Computed values

When the surface reaction SiHN(CH₃)₂(a) → N(CH₃)₂(a) + SiH(a) on ZrSi₂(021) terminated by Si (cell with c < a < b) is calculated with harmonic transition-state theory on RPBE//rev-vdW-DF2, the log₁₀ of the forward rate constant kf (s⁻¹) at 200 °C is 5.6, the log₁₀ of the forward rate constant kf (s⁻¹) at 300 °C is 6.8, the log₁₀ of the forward rate constant kf (s⁻¹) at 400 °C is 7.6 and the log10 of the reverse rate constant in s⁻¹ at 300 °C, per site at unit coverages is 3.9.
When the reaction cyclo[C(C(C)(CH2))CH(O)CC(C)CHCH]* → CH2C(C)CCHCHC(C)CCHO* on Ru(0001) is calculated with rev-vdW-DF2 (remark: this method missed its lab check), the forward barrier Ea,fwd, referenced to the adsorbed reactant is 0.46 eV.
We ran r²SCAN+rVV10 with HSE06 band edges on a B substitutional on P in In₄AsP₃ (#215) (alloy with ordered site occupancies, growth conditions best suited to forming the defect, μ_B − μ_B(elemental) = -0.28 eV, μ_P − μ_P(elemental) = -0.7 eV) (remark: not converged with the cell's size; not checked against measurements) and found that its charge-state 0 formation energy (EF at the VB maximum) is 3.41 eV.
When a Ga antisite on the N site in wurtzite GaN (#186) (charge +3, spin 1/2, about Cs symmetry, nucleus: Ga with 2 N at 2.13 Å and 3 Ga at 2.38 to 2.39 Å, part of the defect and with the most spin) is calculated with r²SCAN on HSE06 geometries (remark: this charge is never the stable one; the isotropic part lacks core polarization; in a test radical the isotropic part was over 25% off the all-electron value), the isotropic hyperfine parameter a(⁶⁹Ga) is 469 MHz and the b(⁶⁹Ga) (axial hf term, A∥ = a + 2b) is 125 MHz.